[r²SCAN + Landauer transport] Ta solute at a symmetric Σ11 (113)/[11̄0] tilt boundary in BCC Mo, substituting for Mo, 1.01 solute atoms per nm² (remark: this method missed its lab check on pure metals' clean boundaries; may not be converged): increase in resistance-area product over the clean boundary = -0.005 fΩ m², area-normalized resistance = 0.853 fΩ m², electron reflection coefficient R (mean) = 51.0 %, Landauer conductance per unit cross-sectional area = 0.5977 ×10¹⁵ S/m²
[r²SCAN + Landauer transport] H at the (11-22)[1-100] symmetric tilt grain boundary in hcp Ru, interstitial, 1.06 solute atoms per nm² (remark: this method missed its lab check on pure metals' clean boundaries; may not be converged): increase in resistance-area product over the clean boundary = 0.002 fΩ m², area-normalized resistance = 0.394 fΩ m², electron reflection coefficient R (mean) = 39.8 %, Landauer conductance per unit cross-sectional area = 1.012 ×10¹⁵ S/m²
[PBEsol + Landauer transport] S solute at the Rh Σ5(210)[001] STGB (fcc), interstitial, 3.1 solute atoms per nm² (remark: the same calculation in r2SCAN missed its lab check on pure metals' clean boundaries; the solute changed the boundary's structure; may not be converged): increase in resistance-area product over the clean boundary = 0.13 fΩ m², area-normalized resistance = 0.447 fΩ m², electron reflection coefficient R (mean) = 51.1 %, Landauer conductance per unit cross-sectional area = 1.144 ×10¹⁵ S/m²
[r²SCAN + Landauer transport] Mo solute at the Cu Σ5(310)[001] STGB (fcc), substituting for Cu, 2.47 solute atoms per nm² (remark: this method missed its lab check on pure metals' clean boundaries; what a magnetic solute adds depends strongly on the functional; the functionals differ on the solute's moment; may not be converged): increase in resistance-area product over the clean boundary = 0.454 fΩ m², area-normalized resistance = 0.606 fΩ m², electron reflection coefficient R (mean) = 41.0 %, Landauer conductance per unit cross-sectional area = 0.6758 ×10¹⁵ S/m²
[LAK + Landauer transport] S solute at the Ir Σ5(210)[001] STGB (fcc), substituting for Ir, 1.21 solute atoms per nm² (remark: the same calculation in r2SCAN missed its lab check on pure metals' clean boundaries; may not be converged): increase in resistance-area product over the clean boundary = 0.104 fΩ m², area-normalized resistance = 0.589 fΩ m², electron reflection coefficient R (mean) = 54.3 %, Landauer conductance per unit cross-sectional area = 0.9223 ×10¹⁵ S/m²
[PBEsol + Landauer transport] Cl-on-Ru substitutional defect at a CsCl-type RuAl Σ5 (210)[001] symmetric tilt CSL boundary, 0.84 solute atoms per nm² (remark: the same calculation in r2SCAN missed its lab check on pure metals' clean boundaries; may not be converged): increase in resistance-area product over the clean boundary = 0.23 fΩ m², area-normalized resistance = 1.93 fΩ m², electron reflection coefficient R (mean) = 72.0 %, Landauer conductance per unit cross-sectional area = 0.3739 ×10¹⁵ S/m²